DFT results

GeO$_2$/Ge(001) system with nitrogen incorporation, Ge dangling bond (backed by three Ge) (charge -1; 0.5 Å into the Ge from the interface; nearest its centre are Ge at 0.0 Å, Ge at 2.5 Å and Ge at 2.5 Å) in a stack
functional: PBEsol on HSE06 geometries
remark: atoms' shifts narrowly missed their lab check; one small model of the interface
initial-state Ge 2p binding-energy shift caused by the defect (one atom 0.0 Å from the defect's centre): -0.69 eV
initial-state Ge 2p binding-energy shift caused by the defect (mean over 2 atoms 2.5 Å from the defect's centre): -0.39 eV
initial-state Ge 2p binding-energy shift caused by the defect (one atom 2.6 Å from the defect's centre): -0.51 eV
initial-state O 1s binding-energy shift caused by the defect (one atom 2.9 Å from the defect's centre): -0.09 eV
initial-state Ge 2p binding-energy shift caused by the defect (one atom 3.5 Å from the defect's centre): -0.18 eV
initial-state O 1s binding-energy shift caused by the defect (one atom 3.6 Å from the defect's centre): -0.21 eV

SiO$_2$/relaxed Si$_{0.25}$Ge$_{0.75}$(001), Ge dangling bond (backed by two Ge and one Si) with added F (charge 0; 0.2 Å into the amorphous SiO2 from the interface; nearest its centre are F at 0.9 Å, Ge at 0.9 Å and Si at 2.8 Å) in a stack
functional: PBEsol on HSE06 geometries
remark: atoms' shifts narrowly missed their lab check; one small model of the interface; the alloy is an ordered stand-in
initial-state Ge 2p binding-energy shift caused by the defect (one atom 0.9 Å from the defect's centre): 0.38 eV
initial-state Si 2p binding-energy shift caused by the defect (one atom 2.8 Å from the defect's centre): 0.03 eV
initial-state Ge 2p binding-energy shift caused by the defect (one atom 2.9 Å from the defect's centre): 0.01 eV
initial-state O 1s binding-energy shift caused by the defect (one atom 3.0 Å from the defect's centre): -0.10 eV
initial-state Ge 2p binding-energy shift caused by the defect (one atom 3.0 Å from the defect's centre): 0.02 eV
initial-state O 1s binding-energy shift caused by the defect (one atom 3.3 Å from the defect's centre): 0.02 eV